## In$_{5}$PAs$_{2}$Sb$_{2}$ [Imm2]
GGA-PBE results
crystal density: 5.260 g/cm^3
average nearest-neighbor distance: 2.679 Å
lattice parameter along the a axis: 4.472 Å
lattice constant b: 22.41 Å
lattice constant c: 6.289 Å
⟨d⟩ from the In site to its 4 NNs: 2.739 Å

## Ti2HfMoSi4 [Pmm2]
GGA-PBE results
crystal density: 6.400 g/cm^3
average nearest-neighbor distance: 2.633 Å
⟨d⟩ from the Hf site to its 10 NNs: 2.827 Å

## NaPbAs [P4/nmm]
GGA-PBEsol results
crystal density: 5.700 g/cm^3
average nearest-neighbor distance: 2.939 Å
⟨d⟩ from the Pb site to its 4 NNs: 2.997 Å

## In$_{2}$AlAs$_{3}$ [C222]
GGA-PBEsol results
crystal density: 5.085 g/cm^3
average nearest-neighbor distance: 2.525 Å
lattice parameter along the a axis: 5.941 Å
lattice constant b: 17.81 Å
lattice constant c: 5.941 Å

## PbNbO$_{3}$ [Pm$\bar{3}$m]
GGA-PBE results
crystal density: 8.483 g/cm^3
average nearest-neighbor distance: 2.211 Å
lattice parameter along the a axis: 4.084 Å
⟨d⟩ from the Nb site to its 6 NNs: 2.042 Å

## Co$_{2}$PtGe [Fm$\bar{3}$m]
GGA-PBEsol results
crystal density: 12.76 g/cm^3
average nearest-neighbor distance: 2.535 Å
lattice parameter along the a axis: 5.854 Å
⟨d⟩ from the Pt site to its 8 NNs: 2.535 Å

## Zn$_{3}$HgS$_{2}$Se$_{2}$ [Pmm2]
GGA-PBE results
crystal density: 5.490 g/cm^3
average nearest-neighbor distance: 2.429 Å
lattice parameter along the a axis: 4.018 Å
lattice constant b: 8.117 Å
lattice constant c: 5.739 Å
⟨d⟩ from the Zn site to its 4 NNs: 2.431 Å

## barium zirconium sulfide [P6$_{3}$/mmc]
GGA-PBE results
crystal density: 4.164 g/cm^3
average nearest-neighbor distance: 2.742 Å
lattice parameter along the a axis: 6.915 Å
lattice constant c: 6.253 Å
⟨d⟩ from the S site to its 2 NNs: 2.563 Å

## Pb$_{2}$SnNbO$_{6}$ [P4/mmm]
GGA-PBEsol results
crystal density: 8.857 g/cm^3
average nearest-neighbor distance: 2.182 Å
lattice parameter along the a axis: 4.077 Å
lattice constant c: 8.144 Å
⟨d⟩ from the Sn site to its 6 NNs: 2.059 Å

## Al$_{3}$GaSb$_{4}$ [P$\bar{4}$3m], (001) biaxial strain, ε = +2%
GGA-PBEsol results
crystal density: 4.467 g/cm^3
average nearest-neighbor distance: 2.678 Å
d$_{min}$(Ga–first shell): 2.674 Å
d$_{max}$ from Ga to its first coordination shell: 2.674 Å
strain along the (001) plane normal: -1.992 %

## K$_{2}$AgVTe$_{4}$ [Fddd]
GGA-PBEsol results
crystal density: 4.766 g/cm^3
average nearest-neighbor distance: 2.792 Å
lattice parameter along the a axis: 6.175 Å
lattice constant b: 13.76 Å
lattice constant c: 24.52 Å
⟨d⟩ from the Te site to its 2 NNs: 2.622 Å

## MgCoO$_{2}$ [R3m]
GGA-PBE results
remark: not the ground state
crystal density: 4.029 g/cm^3
average nearest-neighbor distance: 1.968 Å
lattice parameter along the a axis: 3.240 Å
lattice constant c: 31.34 Å
⟨d⟩ from the Co site to its 4 NNs: 1.969 Å

## SrPbZrOsO$_{6}$ [I$\bar{4}$]
GGA-PBEsol results
crystal density: 8.530 g/cm^3
average nearest-neighbor distance: 2.127 Å
lattice parameter along the a axis: 5.674 Å
lattice constant c: 8.130 Å
⟨d⟩ from the Os site to its 6 NNs: 1.989 Å

## Sn$_{4}$S$_{5}$Se$_{3}$ [Pm], Pm-ordered, unlike-pair fraction 33%
r²SCAN+D3(BJ) results
crystal density: 4.979 g/cm^3
average nearest-neighbor distance: 2.609 Å
lattice parameter along the a axis: 6.443 Å
lattice constant b: 3.723 Å
lattice constant c: 12.12 Å
angle between the a and c axes of the conventional cell: 90.02 °

## RhCuAl2 [P4/mmm]
r²SCAN results
crystal density: 6.991 g/cm^3
average nearest-neighbor distance: 2.570 Å
lattice parameter along the a axis: 2.967 Å
lattice constant c: 5.946 Å
⟨d⟩ from the Cu site to its 8 NNs: 2.568 Å

## SnCdO$_{2}$ [P4/nmm]
rev-vdW-DF2 results
crystal density: 6.117 g/cm^3
average nearest-neighbor distance: 2.267 Å
lattice parameter along the a axis: 4.173 Å
lattice constant c: 8.203 Å
⟨d⟩ from the Cd site to its 4 NNs: 2.196 Å